Formula & Symmetry & Method & Result \\
\hline
monoclinic RbTlGeSeS₂ & C2/m & r²SCAN+rVV10 & electron density of states mass 1.9 m_e; effective density of conduction states at 300 K 6.6e+19 per cm³; distance to the next conduction band 0.70 eV; hole mass 0.94 m_e; hole density of states mass 3.2 m_e; effective density of valence states at 300 K 1.4e+20 per cm³ \\
Ca3Sm2PuN6 & C2/m & r²SCAN & electron density of states mass 7.0 m_e; effective density of conduction states at 300 K 4.6e+20 per cm³; distance to the next conduction band of its spin 0.03 eV; distance to the conduction bottom of the other spin 0.56 eV; hole mass 1.4 m_e; hole density of states mass 1.4 m_e \\